Calculated properties

formula & case & method & remark & final-state contribution to the Zn 2p3/2 core-level shift relative to the substrate peak [eV] \\
\hline
hydroxyl-terminated wurtzite ZnO(0001) with bridging OH at a surface density of 5.6 nm⁻² & surface Zn atom (bonded to 5 O, and to Cl of the adsorbate; 1.0 Å below the adsorbate-free surface's top heavy atom) beside intact adsorbed BCl3, 0.92 nm⁻² coverage & r2SCAN ΔSCF on r2SCAN+rVV10 geometries & its lab check passed, but had no case like this; the slab has an unscreened polarization field; at best metastable, as a reacted form is lower; a bond of the surface opens & 0.43 \\